First-principles data

* AgAtCl5 (P-1): r2SCAN+rVV10 magnitude of the Ag spin magnetic moment with spin-orbit coupling 0.19 Bohr magnetons
* Ni3Sc2Ge4 (Cmce): DFT-r2SCAN lightness in the CIE L*a*b* color space 76, CIE a* 4, b* value 2, C*ab 4
* Mn3Te2Se2 (C2/m): DFT-r2SCAN minimum manganese–selenium bond distance d_min 2.52 Å, minimum manganese–tellurium bond distance d_min 2.83 Å
* InZr3C2 (P6_3/mmc): DFT-r2SCAN modulus of rigidity 104 GPa, elastic modulus 253 GPa, ν 0.21, density ρ 6.86 g/cc, bulk modulus (K) 146 GPa, elastic anisotropy (universal index) 0.10